{"compound": "Lu3Ru", "space_group": "Pnma", "system": "r2SCAN structure, axes c < a < b", "method": "PBEsol", "⟨vF⟩ [×10⁵ m/s]": 2.65}
{"compound": "Sn-substituted rutile TiO2 (1 Sn_Ti per 16-f.u. cell)", "system": "stress-free, space group Cm, the ideal rutile cell's axes a ≤ b, single domain at 0 K and fixed strain", "method": "PBEsol", "remark": "the same calculation in r2SCAN+rVV10 missed its lab check; a very soft mode makes the permittivity uncertain along one axis; functionals disagree over twofold along one direction; functionals disagree on whether it's polar; the cell is polar, so this may be a frozen ferroelectric's response; undoped rutile TiO2 comes out much too soft", "lowest principal static k-value": 236, "median eigenvalue of the static permittivity tensor εs": 920, "ε_static (largest eigenvalue)": 2350}
{"compound": "aqueous cleavage of the Si-Si bond of Si(OSiH3)(SiH3)2-SiH3 (a cluster model of silicon under its native oxide) by F⁻", "system": "plus 3 explicit H2O, etchant conc. 1 M, proceeding associatively", "method": "ωB97M-V/SMD//B3LYP-D4", "remark": "this method missed its lab check", "ΔE‡_elec(gas) contribution to ΔG‡ (25 °C) [kJ/mol]": -36.1, "implicit-solvent correction to the activation free energy at 25 °C [kJ/mol]": 72.8, "zero-point energy contribution to the Gibbs free energy of activation at 25 °C [kJ/mol]": -9.2, "thermal enthalpy contribution to ΔG‡ at 25 °C [kJ/mol]": -2.3, "entropic barrier −TΔS‡ at 25 °C [kJ/mol]": 62.6}
{"compound": "bare Ru(0001)", "system": "bis(cyclopentadienyl)ruthenium adsorbed, 1.01 nm² cell, gas at 10 Pa", "method": "transition-state theory on rev-vdW-DF2//r2SCAN+rVV10", "remark": "this method missed its lab check on desorption; crowded by its periodic images; the adsorbed molecule has a nearly broken bond", "base-10 logarithm of the equilibrium fractional coverage of the intact adsorbate at 250 °C, without reactions": 0.0}